When a free-standing 1.12 nm thick (111) film of RuAl (Pm-3m) (13 atomic layers, both faces Al-terminated, with 6.5 O atoms/nm² adsorbed in an ordered layer on the top face) is calculated with PBEsol on rescaled r²SCAN geometries (remark: this method missed its lab check on elements' work functions), the work function (mean of the top and bottom faces) is 5.13 eV.

We ran r2SCAN on a free-standing 1.57 nm diameter [100] nanowire of TiSi2 (Fddd) (with a the shortest axis and c the longest, 66 atoms per repeat, as Ti22Si44) (remark: this method missed its lab check on elements' work functions; partly reconstructed from the ideal cut) and found that its work function is 4.31 eV.